Simulation summary

[LAK on r2SCAN geometries] amorphous Ga-Zn-O with Ga:Zn = 1:1, Ga atom (bonded to 4 O; 3.09 Å from the defect) at an O vacancy holding one H (charge -1; as H on metal; the missing O was bonded to 2 Ga and 2 Zn; nearest metals Ga at 1.3 Å, Zn at 1.8 Å, Zn at 2.1 Å, Zn at 3.2 Å and Zn at 3.4 Å) (remark: such values missed their lab check; a learned potential made the glass; metals trap two of the electrons, and in HSE06 such forms are almost never as stable as charge +1): ⁷¹Ga NMR quadrupolar coupling parameter C_Q = -13.8 MHz
[r2SCAN+rVV10] 3-layer WSe2 with AbA BcB CbC stacking, site letters run upward through the stack, cations lowercase and anions uppercase (remark: not checked against measurements): computed bandgap = 1.35 eV
[ωB97M-V//ωB97X-D3(BJ)] gas-phase dissociative electron attachment e⁻ + GeMeBr2 → GeMeBr + Br⁻ (remark: not checked against measurements): reaction threshold energy from thermochemistry at 0 K = -1.29 eV
[LAK + Landauer transport] N at the Σ5 (210)[001] symmetric tilt grain boundary in fcc Cu, interstitial, 3.5 solute atoms per nm² (remark: the same calculation in r2SCAN missed its lab check on pure metals' clean boundaries; the solute changed the boundary's structure): impurity-induced excess boundary resistance (resistance × area) = 0.562 fΩ m², RA = 0.708 fΩ m², average electron reflection coefficient = 45.0 %, Landauer conductance divided by cross-sectional area = 0.6351 ×10¹⁵ S/m²
[r2SCAN+rVV10] polar orthorhombic Hf0.5Zr0.5O2 (space group 29) with cation-site Y at 6.25% and compensating O vacancies on 1.56% of the O sublattice, uniform cation-plane-crossing switching path through Pbcm (oxygen crosses), (111) film, ε_biax = +1%, one quasirandom Hf15Zr15Y2O63 cell (remark: not checked against measurements): barrier height for polarization switching = 154.1 meV per formula unit, relative energy of the reversed state (initial state = 0, dopants not redistributed) = 0.6 meV per formula unit, ½ΔP on switching, c-axis component = 67.8 μC cm⁻², projection of the spontaneous electric polarisation onto the film normal = 39.0 μC cm⁻²
[HSE] 2H-AlN, Mn_i (remark: a lower state may be missing; less sure for a partly filled d or f shell; the host's gap may be too narrow; this method missed its lab check): (0/−1) charge transition level above the VBM = 5.20 eV, (0/−1) charge transition level below the CBM = 0.40 eV
[RPBE//r2SCAN+rVV10] bare Pt(111), reaction Mo(NtBu)2(NMe2)2 → C12H29MoN4* + H* (by C-H scission; Mo(NtBu)2(NMe2)2 = bis(tert-butylimido)bis(dimethylamido)molybdenum), 1.07 nm² cell (remark: r2SCAN+rVV10 missed its lab check on barriers; its electronic state is in doubt): ΔE‡ (from the adsorbed state) = 0.86 eV, apparent barrier (transition state vs. separated reactants) = 1.80 eV
[r²SCAN] single interstitial Cu atom in a-Cu50Ta50, initial guess: largest voids, structure relaxed, mean across sites (remark: a learned potential made the glass): atoms-in-molecules (AIM) charge on Cu at the saddle of the easiest diffusion jump = -0.49 e, volume enclosed by the zero-flux surfaces around Cu at the lowest-barrier hop's saddle point = 13.2 Å3, Cu magnetic moment at the saddle point of the easiest hop = 0.0 μB, distance from Cu to its nearest atom at the easiest hop's saddle = 2.29 Å
[DD-PBE0] N_O in amorphous In-Ga-Zn-O (In:Ga:Zn = 5:1:6), O site originally coordinated by two Zn (1.90, 1.93 Å) and one In (2.09 Å), Fermi level at the CBM, referenced to ½N2 and ½O2 (remark: a learned potential made the glass; not checked against measurements, and a related check on crystals missed; one site in one model): formation energy in charge state +1 = 5.70 eV, formation energy in charge state -1 = 3.75 eV
[r2SCAN+rVV10] BF3 adsorbed on the fluorinated wurtzite ZnO(10-10) surface with a surface F density of 11.9 nm⁻², non-dissociative adsorption, θ = 0.75 nm⁻² (remark: the surface is metastable, as it has a lower form): shortest F(adsorbate)-Zn(surface) bond length = 2.17 Å, shortest B(adsorbate)-O(surface) bond length = 1.50 Å, largest B-F bond length change upon adsorption = 0.101 Å
[LC-ωPBE-D3(BJ)/SMD//B3LYP-D4] F⁻ attack on a Si(OH)2F-OSi(OH)3 cluster representing SiO2 with Si–O bond rupture in aqueous medium, associative pathway, 3 additional explicit waters, etchant concentration 1 mol/L (remark: this method missed its lab check): ΔG of the reactant complex vs. separated reactants (25 °C) = -3.9 kJ mol⁻¹, Gibbs free energy of the first transition state (Si-F bond formation) relative to the separated reactants at 25 °C = 18.3 kJ mol⁻¹, Gibbs energy of the addition intermediate at 25 °C measured from the isolated reactants = -4.2 kJ mol⁻¹, relative free energy of TS2 at 25 °C (Si-O cleavage, separated reactants taken as zero) = 62.9 kJ mol⁻¹, Gibbs free energy of the product complex relative to the separated reactants at 25 °C = 8.6 kJ mol⁻¹
[LAK on r2SCAN geometries] a-InGaZnO (In:Ga:Zn = 3:1:2), O atom (bonded to 2 In and 1 Ga; 3.53 Å from the defect) at interstitial H (charge +1; as a hydroxyl; nearest metals Ga at 2.7 Å, In at 2.8 Å, In at 2.8 Å, In at 2.8 Å and Zn at 2.9 Å) (remark: such values missed their lab check; a learned potential made the glass; includes a lasting rearrangement of the glass): ¹⁷O QCC (C_Q) = 3.81 MHz
[r2SCAN+rVV10] bare Ru(0001) slab, reaction iPrOH → OiPr* + H* (by O-H scission; iPrOH = isopropanol), slab cell with a surface area of 1.01 nm²: dTS(O–H) of the bond cleaved in the reaction = 1.42 Å, lower bound on the magnitude of the imaginary vibrational frequency at the transition state = 1209 cm-1, zero-point energy difference between the transition state and the separated reactants = -0.26 eV
[optB88-vdW on rev-vdW-DF2 geometries] HfO2(001) (monoclinic, clean surface), ordered monolayer of the amine C6H7N (R-NH2 → RNH2*, R = phenyl), 2-molecule cell, 2.53 molecules/nm² (remark: not checked against measurements; includes a rearrangement of the surface): monolayer formation energy per molecule from the uncoated substrate and the vapor (negative values favorable) = -1.97 eV
[HSE06 on r2SCAN geometries] F/Si(100) at a coverage of 10.2 nm⁻² (substrate initially bare with p(2×2) buckled dimers), recoil ejection of SiF2 from the surface, T = 0 K, supercell area 1.18 nm², outward normal recoil of the whole SiF2 species, with its Si atom 1.49 Å deeper than the topmost atom and 2 Si–Si bonds to the surface (remark: the same calculation in r2SCAN missed its lab check on differences between elements' cohesive energies): unrelaxed removal energy of neutral SiF2 (all atoms fixed) = 3.34 eV
[ωB97X-D3(BJ)] IrH(CO)4 + SiH4 → Ir(SiH3)(CO)4 + H2 silylation transition state in the gas phase, on the singlet potential energy surface: r_H–H (bond being formed) = 1.28 Å, forming-bond H-H bond order (Mayer) = 0.20